Calculated properties

At the SevenNet-l3i5 (machine-learned potential) level, Mn3Fe2RuAs3 [Amm2] (remark: doubtful: the cell and its end members may not have kept one structure) shows a mixing enthalpy with respect to P-62m MnFeAs and P-62m MnRuAs of -5.120 meV/atom.